Crystal & System & Functional & Remark & Arrhenius activation energy of the reaction from the adsorbed state (250 °C) [eV] & Log10 of the rate constant of the reaction from the adsorbed state in s⁻¹ (250 °C) & Log10 of the reverse rate constant in s⁻¹ (250 °C) & Log10 of the forward rate per site in s⁻¹, ignoring the reverse reaction (250 °C) \\
\hline
(110) face of tungsten with a half monolayer of atomic oxygen adsorbed in threefold hollow positions (2×1 periodicity) & reaction [C2H6N]* + HfCl4 → Cl* + [C2H6N]HfCl3* at a full inhibitor layer of (dimethylamino)trimethylsilane (bound by SiMe3(NMe2) → SiC3H9* + C2H6N*; 1.2 per nm²), 1.70 nm² supercell, gas pressure 10 Pa & transition-state theory on rev-vdW-DF2//r²SCAN+rVV10 & not checked against measurements; a higher saddle may lie on the way; an unconfirmed saddle; other bonds change too; with estimated vibrations & 1.18 & 1.8 & 0.0 & 1.0 \\